rev-vdW-DF2//r2SCAN+rVV10 gives SiH3(NEt2) adsorbed on hydroxylated monoclinic HfO2(-111), with 2.3 terminal OH and 2.3 bridging OH per nm² (coverage 0.76 per nm², intact) (remark: not checked against measurements) an adsorption energy (negative if bound) of -1.08 eV. a collision-limit estimate on CCSD(T)//PBE0-D3(BJ) gives the gas-phase reaction ZnCl(NiPr2) → ZnCl + NiPr2 (remark: not checked against measurements) a log10 of an upper bound on the high-pressure rate constant in s⁻¹ (200 °C) of -17.0, a log10 of an upper bound on the high-pressure rate constant in s⁻¹ (300 °C) of -10.8 and a log10 of an upper bound on the high-pressure rate constant in s⁻¹ (400 °C) of -6.5.